triclinic C₂₈H₂₈N₂O₄ (space group P1̄, #2) | r²SCAN+rVV10 | energy above hull (E_hull): 210 meV per atom | atomisation energy per atom: 4.99 eV atom⁻¹ | calculated density: 1.40 g cm⁻³